Si2CGe in P3m1, (11-20) facet, 7.1 Å thick layer / DFT-PBE / specific surface energy: 0.77 J/m2
tetragonal Zr2Fe, (101) facet, 8.3 Å thick layer / DFT (LDA) (remark: doubtful: it includes the strain energy of another functional's geometry) / specific surface energy: 2.08 J/m2